Calculated properties

| compound | system | theory | remark | result |
|---|---|---|---|---|
| one Cu atom on a free-standing octahedral (1T) ZrS<sub>2</sub> monolayer missing one S atom from its upper face | landing site when arriving from above | r2SCAN+rVV10 | the spin state depends on the k-mesh | Cu magnetic moment (Hirshfeld) 0.01 μ_B; total magnetic moment 1 μ_B |
| solid Al(C17H32N3)(Me)2 (C17H32N3 has SMILES CCN(CC)C(=NC1CCCCC1)[N-]C1CCCCC1) | molecular solid, C2/c, 2 f.u. per primitive cell | rev-vdW-DF2 | this method missed its lab check on differences between like compounds | ZPE correction to the sublimation energy -2.4 kJ mol⁻¹ |